Computed values

C_Si near the SiO2/4H-SiC heterointerface, model 3 with both polar faces (5.1 Å into the amorphous SiO2 from interface 1, the Si face, (0001), of 4H-SiC against SiO2, at a site bonded to 4 O) was studied in r2SCAN meta-GGA (remark: one site in one model; includes a wider rearrangement of the stack; its depth differs with its charge; the same calculation in HSE06 missed its lab check), where its effective correlation energy U (charge -1) equals 0.37 eV.
interstitial H near the interface of HfO2 on GaAs(110) (5.4 Å into the amorphous HfO2 from interface 1, the upper (110) face of GaAs against HfO2, bonded to 1 O at charge +1, bonded to 2 Hf at charge -1) was studied in TASK (remark: one site in one model; the H stays a proton, with its electrons on the stack's own atoms; the same calculation in HSE06 missed its lab check), where its effective correlation energy U (charge 0) equals -3.34 eV.
Within HSE06 hybrid DFT, O_i in low-density a-InGaZnO4 (ρ = 4.75 g/cm³) (at a site where it rests at charge 0 as a peroxide ion, with O bonded to Ga at 1.90 Å, In at 2.28 Å, and O bonded to Zn at 2.15 Å, In at 2.25 Å, In at 2.26 Å) (remark: a learned potential made the glass; not checked against measurements, and a related check on crystals missed; a single hole may be bound too weakly; one site in one model; includes a lasting rearrangement of the glass; a lower form of another sort isn't counted) is found to have an effective correlation energy U of -1.09 eV.
a near-interfacial H_i defect in the a-Al2O3/single-layer WSe2 heterostructure (0.4 Å into the monolayer WSe2 from interface 2, bonded to 1 O at charge +1, bonded to 1 Al at charge -1) was studied in HSE06+D3(BJ) (remark: one site in one model; includes a wider rearrangement of the stack; not converged with the cell's size; a charge may be bound only by the small cell; its depth differs with its charge; this method missed its lab check), where its effective correlation energy U (charge 0) equals -2.42 eV.
Within r2SCAN meta-GGA, nitrogen incorporated in place of oxygen in an amorphous oxide of In, Ga and Zn in the atomic ratio 5:1:3 (at an O site originally bonded to Zn at 1.91 Å, Zn at 1.99 Å, In at 2.25 Å) (remark: a learned potential made the glass; not checked against measurements, and a related check on crystals missed; a single hole may be bound too weakly; one site in one model) is found to have an effective correlation energy U of -0.29 eV.
a Ga vacancy near the HfO2/GaN(0001) interface (4.2 Å into the GaN from interface 2, the N face, (000-1), of GaN against HfO2, at a site bonded to 4 N) was studied in r2SCAN meta-GGA (remark: one site in one model; the defect moves or rebonds away from this site; includes a wider rearrangement of the stack; not converged with the cell's size; the same calculation in HSE06 missed its lab check), where its effective correlation energy U (charge +3) equals 1.24 eV.
a near-interfacial V_Si center in a Si4O5N2-on-Si(001) stack (7.7 Å into the Si from interface 1, at a site bonded to 4 Si) was studied in HISS (remark: one site in one model; a broken-symmetry spin state; the same calculation in HSE06 missed its lab check), where its effective correlation energy U (charge -1) equals 0.30 eV.
an O vacancy near the interface of HfO2/SiO2 on Si(001) (model 2) (1.0 Å into the amorphous SiO2 from interface 3, the second interface of SiO2 with HfO2, at a site bonded to 2 Si) was studied in r2SCAN meta-GGA (remark: one site in one model; not converged with the cell's size; the same calculation in HSE06 missed its lab check), where its effective correlation energy U (charge +1) equals -0.82 eV.